DFT results

HgZn4Te5 (R3m), +1.5% [1-100] uniaxial strain by r2SCAN meta-GGA => minimum optical phonon frequency ω_min at the Γ point (imaginary modes negative) 20.85 cm-1
chalcopyrite BeSiN2 (I-42d), at 10 GPa by DFT (PBEsol) => minimum optical phonon frequency ω_min at the Γ point (imaginary modes negative) 429.4 cm-1, average κL at 300 K 244.7 W m-1 K-1, in-plane (⊥ c) lattice thermal conductivity at 300 K 233.9 W m-1 K-1, κL,c(300 K) 266.2 W m-1 K-1, Tr(κL)/3 at 300 K with zero isotopic mass variance 258.9 W m-1 K-1
VZn3Ga3 (R-3m) by DFT (PBEsol) => density of states N(E) averaged over approximately EF ± 0.2 eV 0.263 states/eV per atom, arithmetic mean of the Voigt and Reuss shear moduli 63.34 GPa, isotropic Young's modulus in the Voigt–Reuss–Hill (VRH) scheme 158.4 GPa, single-crystal elastic constant C11 217.1 GPa, single-crystal elastic constant C12 66.24 GPa, single-crystal elastic constant C13 50.24 GPa
Nb2Hf2GeSi (P4mm) by DFT-LDA => density of states N(E) averaged over approximately EF ± 0.2 eV 0.646 states/eV per atom